Relaxed structures from a DFT study of interstitial He at the C core of the basal 90° Shockley partial in SiC (P63mc)

They can include metastable forms and reference structures, such as a clean host or a free molecule. Learned potentials proposed many of the starting structures, and made any amorphous part.

The defect in the dipole's cell (C448HeSi448), relaxed in r2SCAN:
897
Lattice="19.5527 -20.1928 -1.5565 17.7566 20.1928 1.5522 0 0 12.3107" pbc="T T T"
Si 8.968 -2.39 -0.183
C 8.887 -5.506 -0.063
C 17.579 -17.965 -0.014
Si 19.37 -17.342 -0.009
C 19.455 -15.449 -0.01
Si 15.939 -14.795 -0.011
Si 21.243 -14.823 -0.011
C 15.97 -12.904 -0.011
C 21.283 -12.921 -0.013
Si 14.206 -12.275 -0.012
Si 19.512 -12.287 -0.012
Si 24.853 -12.309 -0.02
C 14.205 -10.401 -0.013
C 19.521 -10.395 -0.011
C 24.865 -10.398 -0.014
Si 12.429 -9.791 -0.014
Si 17.742 -9.765 -0.011
Si 23.084 -9.755 -0.012
Si 28.433 -9.76 -0.016
C 12.411 -7.917 -0.019
C 17.72 -7.872 -0.011
C 23.076 -7.844 -0.01
C 28.442 -7.831 -0.009
Si 8.882 -7.355 -0.035
Si 14.17 -7.282 -0.013
Si 19.49 -7.241 -0.01
Si 24.858 -7.198 -0.009
Si 30.235 -7.205 -0.017
C 14.129 -5.405 -0.01
C 19.437 -5.351 -0.008
C 24.829 -5.286 -0.003
C 30.261 -5.288 -0.021
Si 10.642 -4.89 -0.019
Si 5.407 -4.814 -0.021
Si 15.873 -4.748 -0.007
Si 21.202 -4.706 -0.009
Si 32.082 -4.689 -0.011
Si 26.619 -4.618 0.031
C 10.648 -3.06 -0.007
C 5.488 -2.927 -0.019
C 15.773 -2.856 0
C 21.087 -2.811 -0.011
C 32.164 -2.783 -0.016
Si 13.986 -2.25 0.003
Si 3.788 -2.239 0.011
Si 19.268 -2.198 -0.006
Si 24.643 -2.116 0.012
Si 30.375 -2.107 -0.029
C 13.782 -0.362 0.028
C 19.061 -0.312 -0.003
C 36.011 -0.303 -0.006
C 26.564 -2.684 0.091
C 4.052 -0.346 0.071
Si 5.928 0.243 0.122
Si 11.965 0.211 0.113
Si 27.171 0.537 0.371
Si 9.393 0.203 1.207
C 8.067 -3.031 1.364
Si 25.08 0.534 1.404
C 8.961 2.096 1.418
C 20.231 -17.98 1.533
C 22.119 -15.465 1.529
C 16.807 -15.432 1.527
Si 23.919 -14.85 1.522
Si 18.584 -14.808 1.527
C 13.326 -12.882 1.528
C 18.623 -12.912 1.527
C 23.953 -12.938 1.521
Si 16.857 -12.281 1.526
Si 22.178 -12.295 1.525
C 11.549 -10.411 1.526
C 16.86 -10.397 1.526
C 22.191 -10.394 1.527
C 27.539 -10.407 1.523
Si 9.773 -9.809 1.524
Si 15.084 -9.776 1.527
Si 20.408 -9.761 1.528
Si 25.76 -9.754 1.525
C 9.764 -7.944 1.511
C 15.063 -7.893 1.525
C 20.391 -7.862 1.529
C 25.762 -7.831 1.529
Si 11.529 -7.327 1.526
Si 16.824 -7.256 1.528
Si 22.167 -7.225 1.529
Si 27.549 -7.187 1.534
C 6.255 -5.458 1.516
C 11.508 -5.466 1.529
C 16.772 -5.37 1.531
C 22.119 -5.33 1.531
C 27.557 -5.268 1.547
Si 8.027 -4.88 1.458
Si 13.24 -4.787 1.529
Si 18.526 -4.726 1.531
Si 23.892 -4.676 1.533
Si 29.385 -4.655 1.533
C 2.887 -2.871 1.541
C 13.164 -2.896 1.541
C 18.413 -2.832 1.533
C 23.776 -2.781 1.536
C 29.455 -2.759 1.533
Si 6.369 -2.36 1.526
Si 11.389 -2.321 1.531
Si 16.61 -2.216 1.54
Si 21.94 -2.175 1.533
Si 33.117 -2.173 1.527
C 21.695 -0.293 1.53
C 33.361 -0.28 1.501
Si 19.897 0.329 1.541
Si 35.162 0.337 1.524
Si 29.927 0.395 1.524
C 19.729 2.221 1.542
Si 5.18 2.797 1.544
Si 10.745 2.765 1.524
Si 16.159 2.823 1.547
Si 21.472 2.865 1.54
Si 31.859 2.894 1.544
C 5.248 4.698 1.535
C 10.685 4.666 1.535
C 16.07 4.714 1.542
C 21.398 4.75 1.545
C 31.922 4.78 1.543
Si 7.055 5.309 1.509
Si 12.468 5.319 1.541
Si 17.841 5.356 1.542
Si 28.427 5.458 1.548
C 7.077 7.231 1.527
C 12.444 7.229 1.541
C 17.799 7.252 1.543
C 23.12 7.282 1.547
C 28.427 7.322 1.542
Si 10.654 7.856 1.538
Si 16.014 7.871 1.543
Si 21.343 7.887 1.544
Si 26.651 7.915 1.548
C 10.658 9.774 1.542
C 16.007 9.766 1.544
C 21.329 9.765 1.542
C 26.644 9.776 1.538
Si 14.23 10.403 1.544
Si 19.558 10.396 1.544
Si 24.867 10.382 1.54
C 24.865 12.249 1.535
C 14.252 12.309 1.547
C 19.572 12.287 1.544
Si 16.04 12.93 1.546
Si 21.347 12.898 1.542
C 16.096 14.824 1.549
C 21.388 14.78 1.543
Si 17.891 15.45 1.549
Si 27.662 -2.093 1.607
C 11.136 -0.435 1.615
C 1.343 -0.317 1.551
C 16.395 -0.33 1.557
Si 3.15 0.302 1.568
Si 14.572 0.285 1.582
C 3.352 2.194 1.551
C 14.389 2.18 1.556
C 30.084 2.288 1.558
C 24.913 2.386 1.551
Si 26.664 2.991 1.602
C 26.666 4.846 1.573
Si 23.149 5.404 1.551
C 18.004 17.346 1.555
Si 16.256 17.995 1.552
C 28.157 -0.239 1.737
C 6.739 -0.525 1.759
C 8.267 -0.529 2.473
Si 8.803 -2.361 2.906
Si 8.881 -7.343 3.045
C 8.876 -5.484 3.02
Si 24.684 -2.12 3.044
C 24.412 -0.237 3.001
C 30.82 -0.249 3.015
Si 22.556 0.36 3.049
Si 7.937 2.72 2.973
C 7.952 4.644 3.027
C 17.574 -17.964 3.066
Si 19.366 -17.341 3.069
C 19.452 -15.448 3.067
Si 15.95 -14.781 3.067
Si 21.241 -14.822 3.066
C 15.977 -12.897 3.067
C 21.282 -12.92 3.064
Si 14.209 -12.277 3.068
Si 19.511 -12.287 3.066
Si 24.854 -12.311 3.058
C 14.207 -10.404 3.066
C 19.52 -10.395 3.067
C 24.867 -10.398 3.064
Si 12.432 -9.796 3.064
Si 17.741 -9.766 3.067
Si 23.084 -9.756 3.066
Si 28.433 -9.759 3.064
C 12.418 -7.928 3.059
C 17.719 -7.874 3.067
C 23.076 -7.845 3.068
C 28.442 -7.83 3.074
Si 14.173 -7.284 3.063
Si 19.489 -7.241 3.068
Si 24.859 -7.199 3.068
Si 30.235 -7.205 3.075
C 14.132 -5.407 3.063
C 19.434 -5.352 3.07
C 24.832 -5.289 3.069
C 30.263 -5.288 3.084
Si 5.407 -4.819 3.065
Si 10.615 -4.837 3.05
Si 15.873 -4.746 3.07
Si 21.199 -4.708 3.07
Si 32.088 -4.697 3.074
Si 26.622 -4.621 3.075
C 5.493 -2.942 3.073
C 10.569 -2.945 3.059
C 15.769 -2.852 3.076
C 21.08 -2.816 3.07
C 32.183 -2.802 3.079
C 26.573 -2.688 3.078
Si 3.783 -2.248 3.081
Si 13.978 -2.248 3.084
Si 19.264 -2.199 3.073
Si 30.413 -2.111 3.07
C 13.698 -0.365 3.139
C 3.969 -0.35 3.11
C 19.048 -0.315 3.072
C 36 -0.302 3.075
Si 5.761 0.24 3.147
Si 0.503 0.321 3.094
Si 17.249 0.312 3.085
Si 32.564 0.361 3.052
C 6.065 2.131 3.068
C 11.661 2.12 3.09
C 17.074 2.205 3.083
C 22.357 2.247 3.081
C 32.711 2.255 3.076
C 27.528 2.377 3.148
Si 2.486 2.831 3.093
Si 13.454 2.783 3.092
Si 18.829 2.844 3.079
Si 24.073 2.929 3.101
Si 34.485 2.871 3.076
Si 29.278 2.999 3.093
C 13.377 4.682 3.081
C 18.743 4.731 3.081
C 24.032 4.801 3.101
C 29.301 4.851 3.083
Si 9.757 5.283 3.067
Si 15.158 5.336 3.082
Si 20.502 5.374 3.082
Si 25.784 5.444 3.107
Si 31.071 5.436 3.082
C 9.757 7.211 3.076
C 15.123 7.239 3.082
C 20.464 7.262 3.082
C 25.77 7.311 3.091
Si 7.977 7.865 3.07
Si 13.333 7.862 3.082
Si 18.684 7.879 3.082
Si 23.995 7.903 3.086
Si 29.311 7.918 3.082
C 13.332 9.768 3.083
C 18.673 9.765 3.082
C 23.983 9.769 3.08
Si 11.553 10.42 3.081
Si 16.899 10.4 3.083
Si 22.211 10.39 3.081
C 11.569 12.344 3.085
C 16.919 12.298 3.084
C 22.216 12.27 3.08
Si 18.699 12.918 3.084
Si 23.989 12.867 3.074
Si 13.367 12.952 3.084
C 18.753 14.808 3.087
C 13.412 14.852 3.085
Si 20.538 15.427 3.085
Si 15.222 15.467 3.087
C 15.328 17.366 3.089
Si 18.91 17.979 3.095
Si 11.816 0.219 3.194
Si 27.877 0.564 3.443
Si 8.333 0.212 4.291
C 8.053 -3.01 4.496
Si 29.971 0.54 4.472
C 8.793 2.081 4.503
C 20.229 -17.978 4.607
Si 22.036 -17.359 4.611
C 22.118 -15.464 4.604
C 16.805 -15.434 4.606
Si 18.584 -14.809 4.607
Si 23.918 -14.849 4.597
C 13.323 -12.889 4.607
C 18.623 -12.913 4.606
C 23.953 -12.937 4.597
Si 16.857 -12.281 4.607
Si 22.178 -12.295 4.602
C 11.55 -10.411 4.603
C 16.86 -10.397 4.606
C 22.191 -10.394 4.604
C 27.538 -10.409 4.6
Si 9.773 -9.81 4.598
Si 15.084 -9.774 4.605
Si 20.409 -9.76 4.605
Si 25.76 -9.753 4.603
C 9.765 -7.947 4.584
C 15.062 -7.891 4.604
C 20.393 -7.859 4.607
C 25.761 -7.829 4.608
Si 11.528 -7.326 4.589
Si 16.823 -7.256 4.606
Si 22.17 -7.222 4.607
Si 27.544 -7.178 4.613
C 6.255 -5.464 4.597
C 11.507 -5.462 4.582
C 16.771 -5.37 4.608
C 22.125 -5.325 4.608
C 27.535 -5.243 4.625
Si 8.018 -4.871 4.556
Si 13.247 -4.8 4.603
Si 18.526 -4.726 4.609
Si 23.904 -4.669 4.606
Si 29.339 -4.604 4.609
C 2.889 -2.866 4.622
C 13.18 -2.919 4.612
C 18.411 -2.833 4.612
C 23.81 -2.766 4.599
C 29.338 -2.63 4.605
Si 11.412 -2.368 4.625
Si 6.373 -2.3 4.609
Si 16.611 -2.217 4.616
Si 21.951 -2.173 4.602
Si 33.128 -2.174 4.609
C 1.358 -0.317 4.641
C 16.406 -0.331 4.622
C 21.696 -0.293 4.579
C 33.361 -0.282 4.607
Si 14.596 0.287 4.638
Si 19.895 0.328 4.601
Si 35.159 0.338 4.617
Si 25.121 0.386 4.6
C 3.365 2.189 4.635
C 14.399 2.18 4.623
C 19.724 2.22 4.616
C 24.96 2.285 4.632
C 30.142 2.391 4.621
Si 10.682 2.685 4.6
Si 5.199 2.782 4.628
Si 16.164 2.825 4.62
Si 21.465 2.865 4.617
Si 31.892 2.937 4.618
C 10.654 4.621 4.611
C 5.254 4.688 4.616
C 16.073 4.714 4.619
C 21.395 4.751 4.621
C 26.664 4.833 4.649
C 31.941 4.809 4.619
Si 7.062 5.296 4.588
Si 12.452 5.297 4.616
Si 17.842 5.357 4.62
Si 23.142 5.416 4.627
Si 28.427 5.447 4.631
C 7.079 7.223 4.604
C 12.435 7.217 4.618
C 17.8 7.252 4.62
C 23.115 7.29 4.624
C 28.427 7.315 4.623
Si 10.652 7.857 4.615
Si 16.015 7.871 4.62
Si 21.34 7.89 4.622
Si 26.652 7.913 4.626
C 10.658 9.775 4.619
C 16.007 9.766 4.621
C 21.327 9.767 4.62
C 26.644 9.773 4.616
Si 14.23 10.405 4.621
Si 19.557 10.396 4.621
Si 24.868 10.383 4.617
C 14.251 12.312 4.623
C 19.571 12.286 4.622
C 24.866 12.253 4.612
Si 16.04 12.931 4.623
Si 21.346 12.897 4.62
C 16.095 14.825 4.625
C 21.387 14.778 4.622
Si 17.891 15.451 4.626
C 18.003 17.349 4.632
Si 16.253 17.995 4.63
Si 27.381 -2.064 4.674
C 6.589 -0.404 4.688
Si 3.177 0.298 4.667
Si 26.67 2.973 4.676
C 11.02 -0.538 4.834
C 26.895 -0.233 4.799
C 9.478 -0.558 5.506
Si 8.971 -2.39 5.968
C 17.579 -17.965 6.142
Si 19.37 -17.342 6.146
C 19.455 -15.449 6.145
Si 15.939 -14.795 6.144
Si 21.243 -14.823 6.144
C 15.97 -12.904 6.144
C 21.283 -12.92 6.142
Si 14.206 -12.275 6.144
Si 19.512 -12.287 6.144
Si 24.853 -12.309 6.136
C 14.205 -10.402 6.143
C 19.521 -10.395 6.144
C 24.865 -10.398 6.141
Si 12.429 -9.791 6.142
Si 17.742 -9.765 6.144
Si 23.084 -9.755 6.143
Si 28.433 -9.76 6.14
C 12.411 -7.918 6.137
C 17.72 -7.872 6.145
C 23.076 -7.844 6.146
C 28.442 -7.831 6.146
Si 8.882 -7.356 6.12
Si 14.171 -7.283 6.143
Si 19.49 -7.24 6.146
Si 24.858 -7.198 6.147
Si 30.235 -7.205 6.138
C 8.887 -5.507 6.092
C 14.129 -5.406 6.146
C 19.436 -5.35 6.147
C 30.261 -5.288 6.135
Si 10.642 -4.892 6.135
Si 5.407 -4.813 6.134
Si 15.874 -4.748 6.148
Si 21.201 -4.706 6.146
Si 32.082 -4.689 6.144
C 10.649 -3.062 6.143
C 5.488 -2.927 6.137
C 21.087 -2.811 6.144
C 32.164 -2.783 6.139
Si 19.267 -2.198 6.149
Si 30.375 -2.107 6.127
C 24.235 -0.261 6.103
C 36.011 -0.303 6.15
C 30.643 -0.216 6.079
Si 22.492 0.35 6.129
Si 32.497 0.371 6.125
C 11.688 2.12 6.14
Si 7.949 2.723 6.089
C 7.956 4.646 6.125
Si 9.758 5.286 6.144
Si 7.977 7.864 6.146
C 24.829 -5.286 6.152
Si 26.619 -4.618 6.186
C 15.773 -2.857 6.155
C 26.564 -2.684 6.247
Si 13.987 -2.255 6.157
Si 3.788 -2.239 6.166
Si 24.643 -2.116 6.167
C 13.784 -0.367 6.179
C 4.052 -0.346 6.227
C 19.059 -0.312 6.151
Si 11.989 0.227 6.219
Si 0.498 0.323 6.168
Si 17.245 0.311 6.164
C 6.096 2.14 6.183
C 17.072 2.204 6.161
C 22.348 2.246 6.151
C 32.699 2.257 6.155
C 27.516 2.354 6.227
Si 13.466 2.794 6.151
Si 18.829 2.841 6.158
Si 24.068 2.934 6.154
Si 29.269 2.947 6.176
Si 34.481 2.868 6.158
C 13.382 4.689 6.155
C 18.743 4.729 6.159
C 24.029 4.802 6.159
C 29.294 4.82 6.169
Si 15.161 5.339 6.156
Si 20.503 5.373 6.16
Si 25.784 5.442 6.181
Si 31.064 5.425 6.16
C 9.758 7.213 6.152
C 15.124 7.241 6.158
C 20.464 7.262 6.161
C 25.77 7.309 6.167
Si 13.335 7.861 6.155
Si 18.684 7.878 6.16
Si 23.995 7.902 6.163
Si 29.311 7.919 6.16
C 13.334 9.766 6.158
C 18.672 9.765 6.16
C 23.984 9.769 6.157
Si 11.556 10.415 6.159
Si 16.899 10.4 6.16
Si 22.211 10.389 6.158
C 11.575 12.333 6.163
C 16.918 12.298 6.162
C 22.216 12.269 6.158
Si 13.369 12.949 6.164
Si 18.699 12.919 6.161
Si 23.99 12.864 6.153
C 13.418 14.848 6.167
C 18.753 14.809 6.164
Si 20.538 15.43 6.163
Si 15.225 15.466 6.166
C 15.335 17.364 6.169
Si 18.912 17.98 6.175
Si 5.929 0.243 6.278
Si 27.171 0.537 6.526
Si 9.395 0.202 7.348
C 8.07 -3.029 7.517
Si 8.028 -4.879 7.612
Si 25.08 0.534 7.559
C 8.964 2.095 7.565
C 20.231 -17.98 7.688
C 22.119 -15.465 7.685
C 16.807 -15.432 7.682
Si 23.919 -14.851 7.677
Si 18.584 -14.808 7.682
C 13.326 -12.882 7.683
C 18.623 -12.912 7.682
C 23.953 -12.939 7.677
Si 16.857 -12.281 7.682
Si 22.178 -12.295 7.681
C 11.549 -10.411 7.682
C 16.86 -10.397 7.682
C 22.191 -10.394 7.682
C 27.54 -10.408 7.678
Si 9.772 -9.809 7.679
Si 15.084 -9.776 7.682
Si 20.408 -9.761 7.683
Si 25.76 -9.754 7.68
C 9.764 -7.944 7.666
C 15.063 -7.893 7.681
C 20.391 -7.862 7.684
C 25.762 -7.831 7.685
Si 11.529 -7.326 7.681
Si 16.824 -7.256 7.684
Si 22.167 -7.225 7.685
Si 27.549 -7.187 7.69
C 6.255 -5.457 7.671
C 11.508 -5.465 7.684
C 16.772 -5.371 7.686
C 22.119 -5.331 7.686
C 27.557 -5.268 7.702
Si 13.241 -4.788 7.684
Si 18.527 -4.726 7.686
Si 23.892 -4.676 7.689
Si 29.385 -4.656 7.688
C 2.887 -2.871 7.697
C 13.166 -2.898 7.694
C 18.413 -2.833 7.689
C 23.776 -2.781 7.691
C 29.455 -2.759 7.688
Si 6.371 -2.359 7.681
Si 11.392 -2.322 7.675
Si 16.611 -2.216 7.696
Si 21.94 -2.175 7.687
Si 33.117 -2.173 7.682
C 11.141 -0.438 7.724
C 1.343 -0.317 7.706
C 16.396 -0.33 7.711
C 21.695 -0.293 7.685
C 33.361 -0.28 7.656
Si 3.15 0.303 7.723
Si 14.574 0.282 7.734
Si 19.897 0.328 7.694
Si 35.161 0.337 7.68
Si 29.927 0.395 7.68
C 3.352 2.194 7.706
C 14.389 2.178 7.698
C 19.729 2.221 7.695
C 30.084 2.288 7.714
C 24.913 2.386 7.707
Si 5.18 2.797 7.699
Si 10.748 2.763 7.665
Si 16.159 2.822 7.699
Si 21.472 2.865 7.694
Si 31.859 2.894 7.699
C 5.248 4.698 7.691
C 10.686 4.665 7.683
C 16.07 4.713 7.697
C 21.398 4.75 7.7
C 26.666 4.846 7.729
C 31.922 4.78 7.698
Si 7.056 5.308 7.664
Si 12.469 5.319 7.692
Si 17.841 5.356 7.697
Si 23.149 5.404 7.706
Si 28.427 5.458 7.703
C 7.077 7.231 7.682
C 12.444 7.229 7.695
C 17.799 7.252 7.698
C 23.12 7.282 7.702
C 28.427 7.322 7.698
Si 10.654 7.855 7.693
Si 16.014 7.871 7.698
Si 21.343 7.887 7.699
Si 26.651 7.915 7.703
C 10.658 9.773 7.697
C 16.007 9.766 7.699
C 21.329 9.765 7.698
C 26.644 9.775 7.694
Si 14.23 10.403 7.699
Si 19.558 10.396 7.698
Si 24.867 10.382 7.695
C 24.865 12.249 7.69
C 14.252 12.309 7.702
C 19.572 12.287 7.7
Si 16.04 12.93 7.702
Si 21.347 12.898 7.697
C 16.096 14.824 7.704
C 21.388 14.78 7.698
Si 17.891 15.45 7.705
C 18.004 17.346 7.711
Si 16.256 17.995 7.708
Si 27.662 -2.093 7.763
Si 26.664 2.991 7.757
C 6.742 -0.523 7.914
C 28.157 -0.239 7.893
C 8.275 -0.528 8.627
Si 8.806 -2.359 9.061
Si 7.939 2.718 9.127
C 17.575 -17.964 9.221
Si 19.366 -17.341 9.225
C 19.452 -15.448 9.222
Si 15.95 -14.781 9.222
Si 21.241 -14.822 9.221
C 15.977 -12.897 9.222
C 21.282 -12.92 9.22
Si 14.209 -12.277 9.223
Si 19.511 -12.287 9.221
Si 24.855 -12.311 9.213
C 14.207 -10.404 9.222
C 19.52 -10.395 9.222
C 24.867 -10.399 9.219
Si 12.432 -9.795 9.22
Si 17.741 -9.766 9.222
Si 23.084 -9.756 9.221
Si 28.433 -9.759 9.22
C 12.418 -7.927 9.215
C 17.719 -7.874 9.223
C 23.076 -7.845 9.223
C 28.442 -7.83 9.229
Si 8.882 -7.341 9.201
Si 14.173 -7.283 9.218
Si 19.489 -7.242 9.223
Si 24.859 -7.199 9.223
Si 30.235 -7.205 9.231
C 8.877 -5.481 9.175
C 14.132 -5.406 9.219
C 19.435 -5.352 9.225
C 24.832 -5.289 9.224
C 30.263 -5.289 9.239
Si 5.408 -4.819 9.22
Si 10.617 -4.833 9.205
Si 15.874 -4.746 9.225
Si 21.2 -4.708 9.225
Si 32.088 -4.697 9.23
Si 26.622 -4.621 9.231
C 5.494 -2.941 9.228
C 10.573 -2.938 9.211
C 15.771 -2.854 9.232
C 21.081 -2.816 9.225
C 32.183 -2.802 9.234
C 26.572 -2.688 9.234
Si 3.783 -2.248 9.236
Si 13.979 -2.246 9.237
Si 19.265 -2.2 9.228
Si 24.684 -2.12 9.199
Si 30.413 -2.111 9.225
C 19.051 -0.315 9.226
C 36 -0.302 9.231
C 24.412 -0.237 9.156
C 30.82 -0.249 9.17
Si 0.503 0.321 9.249
Si 17.255 0.313 9.236
Si 22.556 0.36 9.204
Si 32.564 0.361 9.207
C 6.066 2.131 9.222
C 11.65 2.122 9.218
C 17.079 2.206 9.235
C 22.357 2.246 9.236
C 32.711 2.255 9.232
Si 2.486 2.831 9.248
Si 13.465 2.792 9.231
Si 18.831 2.845 9.232
Si 34.485 2.871 9.232
Si 29.278 2.999 9.248
C 7.954 4.641 9.181
C 13.379 4.686 9.233
C 18.745 4.732 9.235
C 29.301 4.851 9.238
Si 9.758 5.28 9.219
Si 15.162 5.339 9.237
Si 20.503 5.375 9.237
Si 31.071 5.436 9.237
C 9.758 7.209 9.23
C 15.123 7.241 9.237
C 20.465 7.263 9.238
C 25.77 7.311 9.246
Si 7.978 7.864 9.225
Si 13.334 7.861 9.237
Si 18.685 7.88 9.236
Si 23.995 7.903 9.241
Si 29.311 7.918 9.237
C 13.332 9.768 9.238
C 18.673 9.766 9.237
C 23.983 9.769 9.235
Si 11.553 10.42 9.237
Si 16.899 10.4 9.238
Si 22.211 10.39 9.236
C 11.569 12.344 9.24
C 16.919 12.298 9.24
C 22.216 12.27 9.235
Si 18.7 12.918 9.239
Si 23.99 12.867 9.229
Si 13.367 12.952 9.239
C 18.753 14.808 9.242
C 13.412 14.852 9.241
Si 20.538 15.427 9.24
Si 15.222 15.467 9.243
C 15.328 17.366 9.244
C 13.703 -0.368 9.285
C 3.97 -0.35 9.265
Si 5.763 0.24 9.301
Si 11.795 0.2 9.299
C 27.528 2.377 9.304
Si 24.073 2.929 9.256
C 24.032 4.801 9.256
Si 25.784 5.444 9.262
Si 18.91 17.979 9.25
Si 27.877 0.564 9.599
Si 8.335 0.211 10.452
Si 29.971 0.54 10.628
C 9.765 -7.946 10.739
Si 11.528 -7.323 10.745
C 11.506 -5.459 10.737
Si 8.019 -4.87 10.711
C 8.055 -3.009 10.651
C 21.696 -0.293 10.735
C 8.79 2.08 10.66
Si 7.063 5.294 10.743
C 20.23 -17.978 10.762
Si 22.036 -17.359 10.766
C 22.118 -15.464 10.759
C 16.805 -15.434 10.761
Si 18.584 -14.809 10.762
Si 23.919 -14.849 10.752
C 13.323 -12.889 10.762
C 18.623 -12.912 10.761
C 23.953 -12.938 10.752
Si 16.857 -12.28 10.762
Si 22.178 -12.295 10.758
C 11.55 -10.411 10.758
C 16.86 -10.397 10.762
C 22.191 -10.394 10.76
C 27.539 -10.409 10.755
Si 9.773 -9.809 10.754
Si 15.084 -9.774 10.76
Si 20.409 -9.76 10.761
Si 25.76 -9.753 10.758
C 15.062 -7.89 10.759
C 20.393 -7.86 10.762
C 25.761 -7.83 10.763
Si 16.823 -7.256 10.761
Si 22.17 -7.223 10.762
Si 27.544 -7.178 10.768
C 6.256 -5.464 10.752
C 16.771 -5.37 10.764
C 22.126 -5.325 10.763
C 27.535 -5.244 10.781
Si 13.246 -4.795 10.758
Si 18.527 -4.727 10.765
Si 23.904 -4.669 10.762
Si 29.339 -4.604 10.764
C 2.89 -2.866 10.776
C 13.179 -2.915 10.767
C 18.414 -2.835 10.768
C 23.81 -2.766 10.754
C 29.338 -2.63 10.761
Si 11.409 -2.363 10.785
Si 6.374 -2.3 10.764
Si 16.615 -2.223 10.771
Si 21.951 -2.173 10.758
Si 33.128 -2.174 10.764
Si 27.381 -2.064 10.829
C 6.589 -0.403 10.842
C 1.359 -0.317 10.796
C 16.423 -0.337 10.778
C 33.361 -0.282 10.762
Si 3.178 0.298 10.822
Si 14.634 0.278 10.792
Si 19.896 0.328 10.756
Si 35.159 0.338 10.773
Si 25.12 0.387 10.755
He 12.681 1.088 10.79
C 3.366 2.189 10.79
C 14.434 2.197 10.778
C 19.724 2.221 10.771
C 24.96 2.285 10.788
C 30.142 2.391 10.777
Si 10.673 2.684 10.755
Si 5.2 2.782 10.783
Si 16.179 2.837 10.775
Si 21.465 2.865 10.772
Si 31.892 2.937 10.773
Si 26.67 2.973 10.831
C 10.655 4.62 10.766
C 5.255 4.687 10.771
C 16.081 4.724 10.775
C 21.396 4.751 10.776
C 26.664 4.833 10.804
C 31.941 4.809 10.774
Si 12.453 5.296 10.771
Si 17.846 5.362 10.775
Si 23.142 5.416 10.782
Si 28.427 5.447 10.787
C 7.08 7.222 10.76
C 12.436 7.216 10.773
C 17.803 7.256 10.776
C 23.116 7.29 10.779
C 28.426 7.315 10.779
Si 10.653 7.855 10.77
Si 16.016 7.872 10.775
Si 21.341 7.891 10.777
Si 26.652 7.914 10.782
C 10.658 9.773 10.774
C 16.008 9.767 10.776
C 21.328 9.767 10.775
C 26.644 9.774 10.771
Si 14.23 10.405 10.776
Si 19.557 10.397 10.776
Si 24.868 10.384 10.772
C 14.251 12.312 10.778
C 19.571 12.287 10.777
C 24.867 12.254 10.767
Si 16.041 12.931 10.779
Si 21.346 12.897 10.775
C 16.095 14.825 10.781
C 21.388 14.778 10.777
Si 17.891 15.451 10.782
C 18.003 17.349 10.788
Si 16.253 17.995 10.785
C 11.011 -0.536 11.002
C 26.895 -0.233 10.954
C 9.47 -0.562 11.676
C 30.643 -0.216 12.235
Si 7.949 2.723 12.248
C 24.235 -0.262 12.259
Si 0.498 0.323 12.323
Si 17.25 0.313 12.323
Si 22.492 0.351 12.284
Si 32.497 0.371 12.28
C 6.096 2.14 12.339
C 11.678 2.128 12.327
C 17.076 2.205 12.319
C 22.348 2.246 12.307
C 32.699 2.257 12.311
Si 13.476 2.805 12.322
Si 18.831 2.842 12.315
Si 24.067 2.934 12.31
Si 29.269 2.947 12.331
Si 34.481 2.868 12.313
C 7.957 4.646 12.281
C 13.385 4.694 12.313
C 18.744 4.73 12.315
C 24.029 4.802 12.314
C 29.294 4.82 12.324
Si 9.759 5.284 12.301
Si 15.165 5.342 12.312
Si 20.504 5.373 12.316
Si 25.784 5.442 12.336
Si 31.064 5.425 12.315
C 9.759 7.212 12.307
C 15.125 7.243 12.313
C 20.465 7.262 12.316
C 25.77 7.309 12.323
Si 7.978 7.864 12.302
Si 13.335 7.86 12.311
Si 18.685 7.88 12.316
Si 23.995 7.903 12.318
Si 29.311 7.92 12.315
C 13.334 9.766 12.313
C 18.673 9.766 12.316
C 23.984 9.769 12.312
Si 11.555 10.415 12.314
Si 16.899 10.4 12.316
Si 22.211 10.39 12.314
C 11.575 12.332 12.318
C 16.918 12.298 12.317
C 22.216 12.269 12.313
Si 13.369 12.949 12.319
Si 18.7 12.919 12.317
Si 23.99 12.864 12.308
C 13.418 14.848 12.323
C 18.753 14.809 12.319
Si 20.539 15.43 12.318
Si 15.225 15.466 12.321
C 15.335 17.364 12.325
Si 18.912 17.98 12.33
C 27.516 2.354 12.382
